* amorphous InGaZnO4 of low density (5.24 g/cm³), O atom (bonded to 1 In, 1 Ga and 1 Zn at 1.83 to 2.02 Å), defect-free, quenched sample 2: LAK on r2SCAN geometries (remark: such values missed their lab check; a learned potential made the glass) quadrupole coupling C_Q of ¹⁷O 4.45 MHz
* pair of neutral I and Cs atoms in vacuum, lowest-lying electronic state obtained: scalar-relativistic r2SCAN highest occupied orbital energy (2.4 Å apart) -4.10 eV, highest occupied orbital energy (2.6 Å apart) -4.57 eV, highest occupied orbital energy (2.8 Å apart) -4.81 eV
* t-phase HfO2 (P42/nmc) with 6.25% Y (cation-site basis) and 1.56% compensating O vacancies (O-site basis), Hf30Y2O63 SQS supercell, one configuration, matched to the polar phase's (001) plane at +3% biaxial strain, own lowest-energy orientation: r2SCAN+rVV10 (remark: the tetragonal cell is distorted, and is tetragonal only on average) mean Born effective charge of Y 3.93 e, mean Born effective charge of Hf 5.11 e, mean Born effective charge of O -2.56 e
* Si–O bond cleavage in SiH2(OSiH3)–OSiH3 (hydrogen silsesquioxane cluster model) by F⁻ in aqueous solution, 3 added explicit waters, c(etchant) = 1 mol/L, along the associative path: r2SCAN-D4/SMD//B3LYP-D4 (remark: this method missed its lab check; the change with temperature is unreliable; rough, as its top isn't a saddle) log10 of the Eyring rate per bond in s⁻¹ (80 °C, 1 mol/L of etchant) -7.0
* elementary step MoI2* → MoI* + I* on N-covered Mo(110) with 10.7 preadsorbed N atoms per nm², lateral cell area: 1.12 nm²: harmonic transition-state theory on optB88-vdW//rev-vdW-DF2 (remark: the same calculation in rev-vdW-DF2 missed its lab check on clean surfaces' barriers; the surface itself rearranges; the layer has a lower arrangement that the search missed; the barrier may be too high, as the path starts above the reactants' lowest state; the layer rearranges into a higher form than its reference, and a lower one may exist) log10 of the forward rate constant in s⁻¹ (200 °C) -4.5, log10 of the forward rate constant in s⁻¹ (300 °C) -1.6, log10 of the forward rate constant in s⁻¹ (400 °C) 0.5
* selenium occupying one tungsten site in a single layer of 2H-WSe2 in vacuum with both in-plane lattice constants reduced by 2%: r2SCAN+rVV10 (remark: not checked against measurements) formation energy when neutral (from solid Se and bcc W) 5.61 eV, formation energy when neutral (W-rich) 6.40 eV, formation energy when neutral (Se-rich) 4.03 eV
* F-terminated m-HfO2(-111) (18.3 F nm⁻²), ligand transfer F* + HCl → Cl* + HF, which hands Cl to a top Hf atom (originally bonded to 5 F and 3 O), A = 1.31 nm² per surface cell: RPBE//r2SCAN+rVV10 (remark: r2SCAN+rVV10 missed its lab check on barriers; no saddle was found; the ligand ends on another atom; the starting site has a lower form; the surface is metastable, as it has a lower form) activation barrier (from the adsorbed state) 0.39 eV
* first intermediate in the aqueous cleavage of the Si-O bond of Si(OH)3-OSi(OH)F2 (a cluster model of SiO2) by acid hydrolysis with H3O⁺, 3 further explicit waters, etchant at 1 mol/L, associative path; at this point: adduct: ωB97M-V/SMD//B3LYP-D4 Si-O Wiberg bond order (bond to the leaving group) 0.59, intrinsic atomic orbital charge on the central Si 1.91 e, intrinsic atomic orbital charge on the leaving O -1.03 e
* clean TiN(100) versus amorphous SiO2 with a surface OH density of 4.1 per nm², initial uptake of (cyclopentadienyl)tris(dimethylamido)hafnium with no inhibitor, 10 Pa precursor partial pressure: transition-state theory on rev-vdW-DF2//r2SCAN+rVV10 (no better than guessing on published processes) (remark: this method missed its lab check on sticking probabilities; first steps on ideal surfaces, not a film's selectivity; one patch of a glass that a learned potential made; the limits are for a further step that takes 1 s or no time; the slab has a lower form; this approach missed its lab check on selectivity; uptake on TiN(100) may be too high) lower limit of log10 of the uptake rate on TiN(100) over that on SiO2 (250 °C) -6.7, lower limit of log10 of the uptake rate on TiN(100) over that on SiO2 (350 °C) -9.4, upper limit of log10 of the uptake rate on TiN(100) over that on SiO2 (250 °C) -4.1, upper limit of log10 of the uptake rate on TiN(100) over that on SiO2 (350 °C) -5.1
* gaseous AgCl(CO), name: carbonylchlorosilver: binary-encounter-Bethe (BEB) theory on Hartree-Fock orbitals with an ωB97M-V threshold (remark: not checked against measurements; Hartree-Fock's electronic state may differ from DFT's) total electron-impact ionization cross section at 70 eV 10.7 Å², total electron-impact ionization cross section at 100 eV 10.6 Å², total electron-impact ionization cross section at 200 eV 8.76 Å², total electron-impact ionization cross section at 500 eV 5.38 Å², total electron-impact ionization cross section at 1000 eV 3.33 Å²
* nickelphosphide (trinickel phosphide), cell and coordinates from the r²SCAN meta-GGA: hybrid DFT (HSE06) mean Fermi velocity 3.60 ×10⁵ m/s
* reaction SiH2(CO)(g) + e⁻ → SiH2⁻(g) + CO(g): ωB97M-V//ωB97X-D3(BJ) (remark: not checked against measurements) thermochemical threshold energy at 0 K -0.03 eV
* amorphous In-Zn oxide (In:Zn = 5:1), H atom (neighbours In at 1.83 Å (which has 4 O), In at 2.31 Å (5 O); nearest O at 2.67 and 2.77 Å) at an O vacancy holding one H (charge +1; as H on metal; the missing O was bonded to 3 In and 1 Zn; nearest metals In at 2.0 Å, Zn at 2.5 Å, In at 2.6 Å, In at 2.8 Å and In at 3.0 Å): DFT (r2SCAN) (remark: such values missed their lab check, which had only other elements; a learned potential made the glass) quadrupole coupling C_Q of ²H 0.040 MHz, field-gradient asymmetry η 0.48
* CH2CNH(ads) → CH2CN(ads) + H(ads) on Si-terminated CoSi2(111): harmonic transition-state theory on optB88-vdW//rev-vdW-DF2 (remark: the same calculation in rev-vdW-DF2 missed its lab check on barriers) log10 of the forward rate constant in s⁻¹ (200 °C) -0.7, log10 of the forward rate constant in s⁻¹ (300 °C) 1.7, log10 of the forward rate constant in s⁻¹ (400 °C) 3.3, log10 of the backward rate constant in s⁻¹ (300 °C, per site at unit coverages) 5.4, log10 of the reaction probability per collision from the gas (300 °C) -0.1
* indium zinc oxide (amorphous, 1 In per 2 Zn), Zn atom (bonded to 4 O; 3.87 Å from the defect) at an O vacancy holding one H (charge -1; as H on metal; the missing O was bonded to 2 In and 2 Zn; nearest metals Zn at 1.9 Å, Zn at 2.0 Å, In at 2.2 Å, In at 2.4 Å and Zn at 3.3 Å): LAK on r2SCAN geometries (remark: such values missed their lab check; a learned potential made the glass; it may ionize in a larger cell; metals trap two of the electrons, and in HSE06 such forms are almost never as stable as charge +1) quadrupole coupling C_Q of ⁶⁷Zn 19.1 MHz
* free-standing monolayer 1H-MoS2 with a 21.8°, S-S-bonded 5-7 tilt boundary and one adsorbed Ag atom, where the adatom comes to rest: r2SCAN+rVV10 (remark: this method missed its lab check) distance from the sheet's mid-plane 3.12 Å